sulphur in P3_221, No. 154, substitutional cadmium (Cd_S) (site 1 of 2), 5.56% Cd doping | HSE06+D3(BJ) | theoretical largest spacing between adjacent energy levels near the Fermi level: 2.019 eV | theoretical highest occupied to lowest unoccupied eigenvalue gap: 2.019 eV; vs experiment: undoped S (orthorhombic, Fddd): band gap 2.6 eV
NbSe2I2, sheet | r2SCAN | ionisation energy: 5.47 eV
B2Nb3 in P4/mbm, No. 127, substitutional germanium impurity at the niobium site (Ge_Nb) (6-fold site), substitution level 1/18 | PBEsol | electronic density of states near the Fermi level (within about 0.4 eV): 0.343 states/eV per atom
As3GeInZn in Cm, No. 8, (010) face, 8.2 Å thick film | PBEsol | ionisation energy: 4.87 eV